Calculations on Sc in place of one Mo atom 0.7 Å below the stepped Mo(321) surface with rev-vdW-DF2 yield a height of Sc above the clean surface's top atoms of -0.35 Å, a displacement of Sc from the lattice site of 0.40 Å, a distance from Sc to the nearest Mo of 2.81 Å, a Bader charge of Sc of 1.20 e and a largest displacement of a host atom of 0.18 Å.

Calculations on substitutional Sc on one Si site 5.3 Å below the Si-terminated ZrSi2(021) surface (axes c < a < b) with rev-vdW-DF2 yield a height of Sc above the clean surface's top atoms of -5.27 Å, a displacement of Sc from the lattice site of 0.06 Å, a distance from Sc to the nearest Si of 2.71 Å, a distance from Sc to the nearest Zr of 2.93 Å, a Bader charge of Sc of 1.23 e and a largest displacement of a host atom of 0.21 Å.

Calculations on Sc_Rh in Rh(100) (site depth 1.8 Å) with rev-vdW-DF2 yield a height of Sc above the clean surface's top atoms of -1.77 Å, a displacement of Sc from the lattice site of 0.06 Å, a distance from Sc to the nearest Rh of 2.65 Å, a Bader charge of Sc of 1.44 e and a largest displacement of a host atom of 0.06 Å.

With rev-vdW-DF2, we obtain for Sc_W in W(110) (site depth 4.4 Å) a height of Sc above the clean surface's top atoms of -4.41 Å, a displacement of Sc from the lattice site of 0.01 Å, a distance from Sc to the nearest W of 2.78 Å, a Bader charge of Sc of 1.22 e and a largest displacement of a host atom of 0.04 Å.